Simulation summary

the gas-phase ion-pair formation e⁻ + PdS → Pd⁺ + S⁻ + e⁻ / CCSD(T)//ωB97X-D3(BJ) (remark: not checked against measurements; includes a large, rough spin-orbit shift) / minimum energy thermochemically required for the reaction at 0 K 8.87 eV
dissociative (e,2e) reaction of gas-phase BH2Br leading to neutral BHBr and the H⁺ ion / PBE0-D3(BJ)//ωB97X-D3(BJ) (remark: not checked against measurements) / minimum energy thermochemically required for the reaction at 0 K 17.90 eV
the gas-phase dissociative ionization e⁻ + TaCl4(OMe) → TaCl4 + OCH3⁺ (rearranged) + 2 e⁻ / r2SCAN-D4//ωB97X-D3(BJ) (remark: not checked against measurements) / minimum energy thermochemically required for the reaction at 0 K 11.46 eV
gas-phase ion-pair formation e⁻ + BCl(OiPr) → BCl⁻ + OiPr⁺ (rearranged) + e⁻ / B2GP-PLYP-D3(BJ)//ωB97X-D3(BJ) (remark: not checked against measurements) / minimum energy thermochemically required for the reaction at 0 K 10.01 eV